Experiment gives KTa0.5Nb0.5O3 (alloy) a band gap of 3.6 eV. According to HSE06, ordered KTa₀.₅Nb₀.₅O₃ in Imm2, no. 44 has a computed energy band gap of 3.56 eV.

At the PBEsol level, HfV₂C₃ in P3̄m1, no. 164 shows a computed energy band gap of 0.00 eV.

According to optB88-vdW, TiWNiAl in F-43m has a computed energy band gap of 0.00 eV.

According to LDA, CrB₄ in Immm, no. 71 (ε_[100] = +0.8%, uniaxial) has a computed energy band gap of 0.00 eV.

At the HSE06 level, AlBNP in P3m1, no. 156 ((0001) biaxial strain, ε = -1.5%) shows a computed energy band gap of 1.89 eV.

According to PBEsol, HfMn₃P₂ in I4mm, no. 107 has a computed energy band gap of 0.00 eV.

At the r²SCAN level, ordered BeS₀.₈Te₀.₂ in I4̄m2, no. 119 shows a computed energy band gap of 1.85 eV.

At the PBEsol+DMFT level, Sc₃RhAl₃Si₂ in P6̄2m, no. 189 shows a computed energy band gap of 0.00 eV.

At the HSE06 level, TiNbZn₂ in P4/mmm, no. 123 (ε_[100] = -2%, uniaxial) shows a computed energy band gap of 0.00 eV.

As measured, unstrained ZnO (zinc blende, F-43m) has a band gap of 3.27 eV. According to PBEsol+D3(BJ), zinc-blende ZnO (applied [001]–[110] shear of +3.38%) has a computed energy band gap of 0.58 eV.

At the r²SCAN level, TiTa₂Mo in Fm3̄m, no. 225 shows a computed energy band gap of 0.00 eV.

At the MS-PBEl level, TaAlF₆ in Fm3̄m, no. 225 shows a computed energy band gap of 3.22 eV.